Calculated properties

We ran r²SCAN+rVV10 on the reaction Ga(CH3)3(g) → Ga(CH3)2* + CH3* (dissociative adsorption) at the two atoms of one dimer (bare Si and bare Si) on Si(001) 2x1 (rest of the surface covered with Cl) (2.36 nm² cell) and found that its zero-point correction to the adsorption energy before reaction is 0.09 eV and its zero-point correction to the reaction energy (from the separated reactants to the product) is 0.12 eV.